DFT results

PBEsol run on MoP [P-6m2], (11-20) surface, 8.0 Å film finished: surface formation energy = 2.8 J m-2
SevenNet-l3i5 (machine-learned potential) run on Cd2Ta2O7 [Fd-3m], neutral O vacancy (4-fold site), 44-atom cell, from the pure elements finished: E_f = 3.9 eV
PBE+D3(BJ) run on ordered Ge0.125Sn0.875 [P-43m, No. 215], neutral vacancy on the Sn sublattice (next to 4 Sn), periodic cell with 32 atoms finished: density of states within about 0.4 eV of the Fermi energy = 0.314 states/eV per atom
r2SCAN run on V6SiAs [Pm-3, No. 200], Ge replacing As, 1 in every 4 substituted finished: energy of substitution = 0.6 eV